Simulation summary

According to r2SCAN, LiNbO3-type ZnTiO3 [R3c] (at 300 K) has a cubic anharmonic force as a percentage of the harmonic force at classical thermal displacements of 16, a percentage share of four-phonon interactions in the scattering of heat-conducting phonons of 11 and a percentage of lattice thermal conductivity from wave-like tunnelling of 11.
According to r2SCAN+SOC, hole carriers in orthorhombic vanadium pentoxide [Pmmn, no. 59] has a 300 K Seebeck coefficient when doped to 1e+18 carriers per cubic centimeter of 702 μV/K, a 300 K Seebeck coefficient when doped to 1e+19 carriers per cubic centimeter of 504 μV/K, a 300 K Seebeck coefficient when doped to 1e+20 carriers per cubic centimeter of 308 μV/K and a 300 K Seebeck coefficient when doped to 1e+21 carriers per cubic centimeter of 133 μV/K.